{"formula": "AlPSe4SiZn2", "sg": "C222_1", "xc": "the study of doping limits (r²SCAN, against HSE06's band edges)", "CBM energy minus n-type Fermi-level pinning energy [eV]": 0.94, "VBM-referenced Fermi energy at the hole-doping limit [eV]": 0.86, "lower of the two doping limits, each measured into the gap from its band edge [eV]": 0.86}
{"formula": "C18CdSi17Ta36", "sg": "P-6m2", "xc": "r²SCAN", "V/N [Å3/atom]": 13.8}
{"formula": "Ga3Li3N4", "sg": "R3m", "case": "(0001) face", "xc": "r²SCAN", "remark": "may be polar", "γ_surf [J/m^2]": 0.84}
{"formula": "Hg3BeS4", "sg": "I-42m", "case": "(110) surface", "xc": "r²SCAN", "γ_surf [J/m^2]": 0.33}